1. the gas-phase reaction PCl2(OiPr) → PCl2 + OiPr: CCSD(T)//PBE0-D3(BJ) (remark: not checked against measurements) BDE at 298 K 377.6 kJ/mol
2. cubic BaPtSi (barium platinum silicide) (P213, #198), r2SCAN structure: LAK + Boltzmann transport with a constant mean free path (remark: not checked against measurements) transverse ordinary magnetoresistance Δρ/ρ_0 (three-axis mean, B × mean free path = 100 T·nm) 0.87 %, transverse ordinary magnetoresistance Δρ/ρ_0 (three-axis mean, B × mean free path = 1000 T·nm) 46 %, orbital Δρ_∥/ρ_0 averaged over three axes at Bℓ = 100 T·nm 0.42 %, orbital Δρ_∥/ρ_0 averaged over three axes at Bℓ = 1000 T·nm 15 %
3. InGaZnO4 (amorphous, low density, 5.53 g/cm³), H atom (of a hydroxyl; nearest O at 0.982 and 1.74 Å; its O has Ga at 2.09 Å (which has 5 O), In at 2.32 Å (5 O), In at 2.49 Å (6 O)) at interstitial H (charge -1; as a hydroxyl; nearest metals Ga at 2.6 Å, Ga at 2.7 Å, Zn at 2.8 Å, In at 2.9 Å and In at 3.0 Å): HSE06 on r2SCAN geometries (remark: such values missed their lab check, which had only other elements; a learned potential made the glass; metals trap two of the electrons, and in HSE06 such forms are almost never as stable as charge +1; includes a lasting rearrangement of the glass) C_Q(²H) 0.239 MHz, EFG asymmetry parameter η 0.02
4. amorphous HfO2 film surface with an areal OH density of 6.7/nm², reaction O-H* + Hf(OtBu)4 → O-Hf(OtBu)3* + tBuOH (Hf(OtBu)4 = tetrakis(tert-butoxo)hafnium) at a full inhibitor layer of aniline (bound by aniline + OH* → C6H6N* + H2O; 4.2 per nm²), 1.19 nm² cell, gas at 10 Pa: transition-state theory on ωB97M-V//r2SCAN+rVV10 (remark: not checked against measurements; a surface atom is drawn up, over an unknown barrier; an unconfirmed saddle; crowded by its periodic images; one patch of a glass that a learned potential made; with estimated vibrations) Arrhenius activation energy at 250 °C, relative to the adsorbed state 2.26 eV, log10 k_fwd (k_fwd in s⁻¹, adsorbed reactant) at 250 °C -13.0